Calculated properties

[PBEsol] Sc6PtSe2 [P-62m], neutral Pt-on-Sc antisite (4-fold site), 27-atom cell: D(E) averaged from about 0.4 eV below to about 0.4 eV above E_F = 0.936 states/eV per atom